* zinc-blende SiGe in F-43m, interstitial Mn, an ordered alloy, charge +1, spin 2, about C3v symmetry: DD-PBE0 on HSE06 geometries net spin on all the Ge atoms 0.21 electrons, net spin on all the Mn atoms 3.52 electrons, net spin on all the Si atoms 0.28 electrons